Simulation summary

HSE gives BaAg2SnSeS2Te (P1) (remark: doubtful: it includes the strain energy of another functional's geometry) an energy of mixing from BaAg2SnSe3Te and BaAg2SnS3Te in the P1 structure of 2.210 meV/atom.
HSE gives BaAg2SnSe2STe (P1, triclinic) (remark: doubtful: it includes the strain energy of another functional's geometry) an energy of mixing from BaAg2SnSe3Te and BaAg2SnS3Te in the P1 structure of 1.258 meV/atom.